Computed values

crystal	theory	shortest bond from adsorbate C to surface Ru [Å]	shortest bond from adsorbate H to surface Ru [Å]	shortest bond from adsorbate O to surface Ru [Å]	longest C-C bond length within the adsorbate [Å]	C-H bond length within the adsorbate [Å]	C-O bond length within the adsorbate [Å]
CHCHCHCHCHO/Ru(0001)	rev-vdW-DF2	2.06	1.97	2.06	1.45	1.15	1.31